Crystal, System, Theory, Remark, Result
amorphous In-Ga oxide (In:Ga = 2:1), "O atom (neighbours Ga at 1.85 Å (which has 5 O), Ga at 2.05 Å (5 O), In at 2.18 Å (6 O), In at 2.29 Å (7 O)), defect-free, quenched sample 4", HSE06 ΔSCF on r2SCAN geometries, not checked against measurements; a learned potential made the glass, core-level O 1s binding-energy shift (relative to its element's mean in the defect-free film) 0.35 eV
pristine hexagonal La2O3(0001), "surface O atom (bonded to 4 La; 1.0 Å below the adsorbate-free surface's top heavy atom) beside reacted SiH2Cl2 (split into ClH2Si (on La and O) and Cl (on La)), coverage 0.83 per nm²", r2SCAN ΔSCF on r2SCAN+rVV10 geometries, "its lab check passed, but had no case like this; the substrate's O line converged slowly; other products may be lower; a little less sure, as it converged slowly", core-level O 1s binding-energy shift (relative to the substrate's own line) -0.19 eV; final-state (screening) part of the O 1s shift (relative to the substrate's own line) 0.12 eV